First-principles data

splitting of adsorbed O2 into 2 adsorbed oxygen atoms on the rhodium (211) surface carrying 1.7 cyclopentadienyl groups per square nanometer, supercell area of 1.78 nm² by harmonic transition-state theory on optB88-vdW//rev-vdW-DF2 (remark: the same calculation in rev-vdW-DF2 missed its lab check on clean surfaces' barriers; the search may have missed a lower arrangement of the layer; any barrier to entering the layer is left out) -> log10(s_r) at 300 °C, with s_r the reactive sticking coefficient without blocking by the layer 0.0